Crystal	Symmetry	Case	Functional	Remark	Result
gas-phase dissociation Si(GeH3)(OMe)3 → Si(OMe)3 + GeH3	-	-	B2GP-PLYP-D3(BJ)//ωB97X-D3(BJ)	not checked against measurements	energy required to break the bond at T = 0 K 3.33 eV
gas-phase dissociative ionization e⁻ + GaMe2(iPr) → GaMe(iPr) + CH3⁺ + 2 e⁻	-	-	CCSD(T)//ωB97X-D3(BJ)	not checked against measurements	thermochemical threshold at 0 K 13.04 eV
bare m-HfO2(001) surface	-	surface O atom (bonded to 4 Hf; 2.9 Å below the adsorbate-free surface's top heavy atom) beside intact adsorbed acetylacetone (enol), coverage 0.95 × 10¹⁴ cm⁻²	r²SCAN+rVV10	the surface is metastable, as it has a lower form; at best metastable, as a reacted form is lower; a bond of the surface opens	smallest bond length d(O–Hf) 2.08 Å; largest bond length d(O–Hf) 2.69 Å
the gas-phase reaction AlMe2(NiPr2) → AlMe2(NHiPr) + propene	-	-	ωB97M(2)//PBE0-D3(BJ)	not checked against measurements	single-step barrier height in enthalpy at 298 K 281.2 kJ mol⁻¹
ferroelectric LiNbO3	R3c	N on O's site	r²SCAN with HSE06 band edges	an unsure finite-size correction; the host's gap is unsure; this method missed its lab check	(5+/4+) level relative to the valence band maximum 1.62 eV; (5+/4+) level's depth below the conduction band minimum 3.41 eV
bare TiN(100)	-	MoOF4 adsorbed on a full inhibitor layer of aniline (bound by aniline → C6H6N* + ½ H2; 4.5 per nm²), less one molecule per cell,, 1.78 nm² cell	transition-state theory on rev-vdW-DF2//r²SCAN+rVV10	not checked against measurements; with estimated vibrations	Arrhenius E_des for intact molecular desorption at 400 °C 2.68 eV; log10 of the first-order rate constant for molecular desorption in s⁻¹ at 250 °C -7.5; log10 of the first-order rate constant for molecular desorption in s⁻¹ at 400 °C -1.7; log10 of the first-order rate constant for molecular desorption in s⁻¹ at 550 °C 1.9
interstitial H in a non-crystalline In-Ga-Zn mixed oxide (In:Ga:Zn = 5:1:3 by moles of metal)	-	per-site values, averaged	HSE06 + transition-state theory with r²SCAN prefactors	a learned potential made the glass; not checked against measurements; only 4 of 24 sites gave a value; in r2SCAN it would probably ionise first at some sites; a larger cell would probably lower r2SCAN's barrier at most sites	lg(k/s⁻¹) at 100 °C of the lowest-barrier reaction turning metal-bound H into hydroxyl, q = -1 1.4; lg(k/s⁻¹) at 250 °C of the lowest-barrier reaction turning metal-bound H into hydroxyl, q = -1 4.7; lg(k/s⁻¹) at 400 °C of the lowest-barrier reaction turning metal-bound H into hydroxyl, q = -1 6.6
antipolar orthorhombic (Pbca) ZrO2 with Sr on 3.12% of the cation sites and compensating vacancies on 1.56% of the O sites	-	clamped to the polar phase's (111) plane at +3% biaxial strain, in its own lowest orientation, one quasi-random Zr31SrO63 cell	r²SCAN+rVV10	-	effective CN of Sr 6.7; mean bond length around Sr 2.503 Å; effective CN of Zr 6.6; mean bond length around Zr 2.160 Å; effective CN of O 3.3; mean bond length around O 2.161 Å
NiAl(110), terrace coverage 1.1 Cl/nm²	-	etch step *Al + *Cl → AlCl(g) (the Al is an adatom, and takes Cl from the terrace), 0.92 nm² supercell	r²SCAN+rVV10	-	zero-point energy correction to the barrier height -0.01 eV; zero-point contribution to ΔE_rxn to the separated products -0.04 eV
the reaction CH3CH2C* → CH3CHC* + H* on Si-terminated PtSi(011) (axes b < a < c)	-	-	rev-vdW-DF2	this method missed its lab check; the surface itself rearranges	transition-state energy relative to the adsorbed reactant 0.78 eV
bare Ru(0001) surface	-	etch step CH3Cl(g) → CH3 (on 3 Ru) + Cl (on 3 Ru) (CH3Cl breaking its C-Cl bond), 1.01 nm² supercell	r²SCAN+rVV10	not checked against measurements	adsorption energy before reaction (negative if bound) -0.79 eV; product energy with respect to the separated reactants -2.89 eV
Si-terminated C49 TiSi2(010) with a flat, clean surface	-	cut with its top layer 1.99 Å above the next (Ti) layer, primitive surface cell	PBEsol + Boltzmann transport	the same calculation in r2SCAN missed its lab check on pure metals	1 - p (0 for a specular surface) 0.080; resistivity increase due to surface scattering times film thickness, per surface, for thick films, averaged over the direction of current flow 1.91 μΩ cm nm; surface-scattering contribution to the resistivity–thickness product per surface, thick-film limit, current along [100] 3.17 μΩ cm nm; surface-scattering contribution to the resistivity–thickness product per surface, thick-film limit, current along [001] 0.65 μΩ cm nm; diffuse scattering fraction 1 - p before relaxation (0 for specular scattering) 0.065; surface-scattering contribution to the resistivity–thickness product per surface, thick-film limit, for fully diffuse scattering (p = 0) 23.99 μΩ cm nm
(101)-oriented α-cristobalite SiO2 with a single-silanol surface concentration of 4.9 × 10¹⁴ cm⁻²	-	C atom (in C6H17N2OZr; bonded to 2 H, N and C; one of 2 alike) of the adsorbed product of the step O-Zr(NEtMe)3* + H2O → O-Zr(NEtMe)2(OH)* + HNEtMe (earlier: Zr(NEtMe)4 binds at O-H and loses NEtMe as HNEtMe), coverage 0.61 × 10¹⁴ cm⁻²	r²SCAN+rVV10	the product may have lower forms	bond length d(C-H) 1.10 Å; bond length d(C-N) 1.46 Å; r(C-C) 1.53 Å; height relative to the topmost heavy atom of the surface before adsorption 2.1 Å
gaseous BBr2	-	name: boron dibromide	ωB97M-V//ωB97X-D3(BJ)	-	energy change of the cation on relaxation from the neutral geometry -1.36 eV; change in anion energy upon geometry optimization from the neutral structure -0.73 eV
calcium-doped ZrO2 in the polar Pca2_1 phase, Ca on 3.12% of cation sites with compensating V_O on 1.56% of O sites	-	biaxially strained (0%) (001) film, single Zr31CaO63 SQS, coherent polarization reversal through the tetragonal structure	DFT-r2SCAN	not checked against measurements	barrier height for polarization switching 32.0 meV per formula unit; energy of the switched state relative to the initial state, with the dopant sites unchanged 13.4 meV per formula unit; spontaneous polarization P_s (half the switched charge along c) 46.8 μC cm⁻²
am-InGaZnO4	-	O atom (bonded to 2 In, 1 Ga and 1 Zn; 3.37 Å from the defect) at interstitial H (charge +1; as a hydroxyl; nearest metals In at 2.5 Å, In at 2.7 Å, Ga at 2.7 Å, Ga at 2.9 Å and In at 3.1 Å)	LAK on r²SCAN geometries	such values missed their lab check; a learned potential made the glass; the sign means little, as η is near 1	electric quadrupole coupling constant C_Q of the O-17 nucleus -1.03 MHz
gas-phase dissociation Nb(OMe)3⁺ → Nb(OMe)2⁺ + OCH3	-	-	ωB97M-V//ωB97X-D3(BJ)	not checked against measurements	ΔE_diss(0 K) 4.94 eV
the gas-phase dissociative ionization e⁻ + AlH2(OSiMe3) → AlH2 + OSiMe3⁺ (rearranged) + 2 e⁻	-	-	CCSD(T)//ωB97X-D3(BJ)	not checked against measurements	thermochemical threshold at 0 K 11.90 eV
N on O's site in amorphous In-Ga-Zn oxide (In:Ga:Zn = 1:1:4)	-	at an O site originally bonded to Zn at 1.90 Å, Zn at 1.91 Å, In at 2.07 Å	DD-PBE0	a learned potential made the glass; not checked against measurements, and a related check on crystals missed; a single hole may be bound too weakly; one site in one model; may include the glass's own relaxation	(0/-) level's depth below the conduction band minimum 1.10 eV; acceptor ionization energy (0/-) 2.22 eV
neutral complex [Ta(C6H6O7)(OH)3(H2O)] in water	-	distorted octahedral, singlet, ligand bound by 1 alcohol O and 1 carboxyl O, protonated at carboxyl O ×2; ligand, in any protonation state: citrate	B3LYP-D4/C-PCM with no outer waters	-	harmonic wavenumber of the highest-frequency mode 3823 cm^-1
CH3CCH* ⟶ CH2CCH* + H* dissociation on the mixed Ru/Si-terminated (110) facet of RuSi (CsCl type)	-	-	RPBE//rev-vdW-DF2	not checked against measurements	reaction energy at infinite separation of the adsorbed species 0.66 eV
pristine Cu(111)	-	ordered monolayer of the phosphonic acid C8H19O3P (R-PO(OH)2 → RPO3* + H2, R = octyl), packing density 5.21 molecules/nm², 2 per supercell	BEEF-vdW on rev-vdW-DF2 geometries	this kind of calculation missed its lab check; such changes were mostly too negative; includes a rearrangement of the surface	WF shift vs. uncoated substrate -0.33 eV
amorphous Si3N4 with surface densities of 4.3 NH2 and 4.3 NH per nm²	-	reaction [C2H2N3]* + Mo(CO)6 → [C2H2N3]Mo(CO)5* + CO at a full inhibitor layer of 1,2,4-triazole (bound by triazole + NH2* → C2H2N3* + NH3; 3.4 per nm²), less one molecule per cell,, 1.16 nm² surface unit cell, gas-phase pressure of 10 Pa	transition-state theory on HSE06-D3(BJ)//r²SCAN+rVV10	not checked against measurements; its edge-sharing tetrahedra may be unusually reactive; one patch of a glass that a learned potential made; the slab has a lower form; with estimated vibrations	k_B T² d ln k/dT for the reaction from the adsorbed state at 250 °C 1.37 eV; log10(k/s⁻¹) from the adsorbed state at 250 °C -0.4; log10 of the rate constant of the reverse reaction in s⁻¹ at 250 °C 4.1; Arrhenius desorption energy E_des of the gaseous product, T = 250 °C 0.20 eV; log10[k_des(product) (s⁻¹)] at 250 °C 12.5; log10 of the reaction probability at 250 °C -10.4
reaction [Hf(C2O4)(OH)2(H2O)3] + C2H2O4 ⇌ [Hf(C2O4)2(H2O)4] + H2O in aqueous solution	-	ligand, in any protonation state: oxalate	ωB97M-V/C-PCM//B3LYP-D4 with no outer waters	not checked against measurements, and ωB97M-V/SMD's mean absolute error on binding constants is 8.1 log units	log K value for the reaction at 25 °C 7.5